First-principles data

Crystal, Symmetry, System, Functional, Remark, Result
LaCuGa, "Imm2, No. 44", cell parameters taken from LaPdGa, r²SCAN, -, mean nearest-neighbour (NN) spacing 2.783 Å; average of the 3 shortest interatomic distances from the Cu site 2.634 Å
Ge5C3, "P-4m2, No. 115", -, HSE06, -, computed Eg 0.0 eV
TiAg, Pmma, -, GGA-PBEsol, -, electronic density of states near the Fermi level (within about 0.2 eV) 1.130 states/eV per atom; average electron speed at the Fermi level 2.914 10⁵ m/s; spin polarisation in the vicinity of the Fermi level -5.28 %; highest spin magnetic moment among all atomic sites 0.312 Bohr magnetons
MgVO3, "Cmcm, No. 63", uniaxial strain ε = -1% along [001], HSE06, -, longest V–X distance (X = first-shell neighbor) 1.635 Å; avg. transverse strain εT 0.220 %
In4AsPSb2, Cm, -, r²SCAN, -, shortest center-to-vertex distance in the P coordination polyhedron 2.572 Å; longest P–X distance (X = first-shell neighbor) 2.626 Å
Ni2InSn, "P-6m2, No. 187", -, r2SCAN+rVV10, -, electronic density of states near the Fermi level (within about 0.4 eV) 0.478 states/eV per atom
La2PtAgZn4, "Amm2, No. 38", -, r²SCAN, -, E_f -0.5 eV/atom
Hf3MoCN3, "Pm-3m, No. 221", -, r²SCAN, -, electronic density of states near the Fermi level (within about 0.2 eV) 0.253 states/eV per atom; spin polarisation in the vicinity of the Fermi level -20.11 %; highest spin magnetic moment among all atomic sites 1.353 Bohr magnetons
Li6YLuP4, "C2/m, No. 12", -, PET-OMAD-S (machine-learned potential), without LO-TO splitting, ω_max(Γ) 488 cm^-1
wurtzite GaSb, P63mc, -, LDA, -, volume per atom 28 Å³/atom
Rb2ZrClI3Br2, "Cm, No. 8", uniaxial strain ε = +2% along [001], LDA, -, volume per atom 34 Å³/atom
Rb4HClBr2, P2/m, -, SevenNet-0 (machine-learned potential), -, volume per atom 39 Å³/atom